Calculated properties

Compound  Space group  Theory  Shear modulus [GPa]  Young's modulus (Y) [GPa]  Poisson's ratio ν  Density ρ [g cm⁻³]  Bulk modulus B [GPa]  Elastic anisotropy (universal index)
BaLaAu$_{2}$Sn$_{2}$  No. 164  r2SCAN meta-GGA  26.8  69.3  0.29  8.64  50.6  1.0